Task: estimate the revTPSS result for Mn3Fe3Sb2P [P-6] (remark: doubtful: it includes the strain energy of another functional's geometry).
Answer: mixing enthalpy with respect to P-62m MnFeP and P-62m MnFeSb 8.893 meV/atom